Calculated properties

Ba2SbZnN [No. 123] by GGA-PBEsol (remark: doubtful) => density of states N(E) averaged over approximately EF ± 0.2 eV 0.598 states/eV per atom
Zr2AuAg [P4/mmm] by HSE => calculated band gap Eg 0.0 eV
Ir2Mg3 intermetallic [No. 164] by GGA-PBEsol => mean atomic volume 18 Å3/atom
VAu3 intermetallic [No. 123] by PBEsol+DMFT (remark: not the ground state) => largest persistent d-electron local moment in the paramagnet 1.681 Bohr magnetons, max. d-shell μ_inst 2.486 Bohr magnetons, quasiparticle mass enhancement 2.687